Simulation summary

Task: estimate the r2SCAN meta-GGA result for interstitial O paired with W substituting for Al in CuAl₂ (space group No. 140) (modelled in a 96-site supercell of the θ phase).
Answer: W–O distance in the lowest-energy configuration found 3.59 Å

Task: estimate the ωB97X-D3(BJ) result for the gas-phase protolysis W((CH3)3CN)2(N(CH3)2)2 + HCOOH → W((CH3)3CN)2(N(CH3)2)(HCOO) + HN(CH3)2.
Answer: W-O bond length in the first product (bond formed by the reaction) 2.07 Å, MBO of the newly formed W–O bond in product 1 0.88, Hirshfeld partial charge on the W atom of the first product 0.67 e, new H–N bond length in the second product 1.01 Å and MBO of the newly formed H–N bond in product 2 0.98

Q: What does B3LYP-D4/C-PCM give for the first intermediate in the aqueous cleavage of the W-O bond of WO2(OH)-OWO2OH (a cluster model of WO3) by HF2⁻ (6 further explicit waters, etchant at 1 mol/L, a path on which the metal first binds the new group; at this point: with the bond whole and a new group other than water on the metal)?
A: The W–O distance to the leaving group is 1.871 Å, the W-F bond length (entering group) is 1.939 Å and the angle of the new bond relative to the bond to the leaving group is 152 degrees.